The O-vacancy pair (O_C–Vac_Si) in 4H-SiC [P6_3mc] (4H phase, S = 3/2 center at the C h site and Si k site, net charge +1 e, local symmetry close to Cs) was studied in DD-PBE0 on HSE06 geometries (remark: such values missed their lab check; a state with opposed spins is lower; not HSE06's ground state; not corrected for spin contamination; values under 150 MHz may be the supercell's), where its spin-spin contribution to the zero-field splitting D equals 1296 MHz and its unsigned ZFS E value (electron spin dipolar term only) equals 1 MHz.
The vacancy-H pair (Vac_C–H_i) in cubic diamond (C) (charge state 0, total spin 3/2, approximate point group C3v) was studied in DD-PBE0 on HSE06 geometries (remark: such values missed their lab check; a state with opposed spins is lower; not HSE06's ground state; not corrected for spin contamination), where its spin-spin contribution to the zero-field splitting D equals 1887 MHz and its unsigned ZFS E value (electron spin dipolar term only) equals 0.00 MHz.